Simulation summary

With r²SCAN+U, we obtain for a random substitutional alloy of BaMo0.75Nb0.25O3 (P4/mmm) an average first-neighbour Mo–O interatomic distance of 2.07 Å and an average first-neighbour Nb–O interatomic distance of 2.00 Å. With r²SCAN+rVV10 with HSE06 band edges, we obtain for K vacancy in K2AgSbS4 (Pnn2) (site 2b at 0 0.5 0.34, in the growth that favours it most) (remark: further charges may be stable) a ΔE_f(q = 0) with the Fermi energy at the VBM of 1.14 eV and a ΔE_f(q = -1) with the Fermi energy at the VBM of 1.39 eV. With r²SCAN+rVV10, we obtain for the neutral point defect v(H) in CH7CuN9 (C2/c) (8f (0.19, 0.14, 0.37), under hydrogen-rich growth conditions) a defect formation enthalpy ΔH_f of 2.4 eV. Calculations on the point defect P(N) in Y2C3N6 (C2/m) (chemical potentials from equilibrium with the compound's decomposition products, position 4i, (x, y, z) = (0.01, 0, 0.24)) with r²SCAN with HSE06 band edges (remark: further charges may be stable) yield a defect formation energy E^f for a mid-gap Fermi level of 4.16 eV.